Computed values

orthorhombic TaMo3 (Immm, no. 71) / r²SCAN / V/N: 16 Å³/atom
tetragonal UCuSb2 (P4/nmm, no. 129) / r²SCAN / V/N: 23 Å³/atom
tetragonal Ni2AgAl3 (P4/mmm, no. 123) / GGA-PBEsol / V/N: 13 Å³/atom
monoclinic InAl4PAs4 (Cm, no. 8) / GGA-PBEsol / V/N: 23 Å³/atom
Ti2Pt2Se3STe4 (P1) / r2SCAN+rVV10 / V/N: 24 Å³/atom
orthorhombic SrCaMgPSb (Cmc21, no. 36) / r²SCAN / V/N: 29 Å³/atom
tetragonal Cd2Sn2Se3Te (P4mm, no. 99) / GGA-PBEsol / V/N: 25 Å³/atom
orthorhombic TiTaAl4 (Cmcm, no. 63) / r2SCAN+SOC / V/N: 16 Å³/atom
monoclinic MgCd2S2Te (Cm, no. 8) / PBE0-1/3 / V/N: 27 Å³/atom
orthorhombic La3Pd (Cmcm, no. 63) / r2SCAN+SOC / V/N: 31 Å³/atom
trigonal Ta2NbWC2 (P3m1, no. 156) / PET-OMat-S (machine-learned potential) / V/N: 14 Å³/atom
Ba3As2O2Se6 (P-3m1) / GGA-PBEsol / V/N: 28 Å³/atom
trigonal PtPdTe3S (P3m1, no. 156) / rVV10 / V/N: 24 Å³/atom
rhombohedral CdInPS (R3m, no. 160) / PET-OMat-S+D3(BJ) (machine-learned potential) / V/N: 25 Å³/atom
tetragonal CaPt2Au4 (I4/mmm, no. 139) / r2SCAN+SOC / V/N: 18 Å³/atom
tetragonal LaCdGa2Al4 (P4/mmm, no. 123) / r²SCAN / V/N: 21 Å³/atom